Simulation summary

r2SCAN+SOC gives TaMoN2 [P-6] a D(E) averaged from about 0.4 eV below to about 0.4 eV above EF of 0.438 states/eV per atom.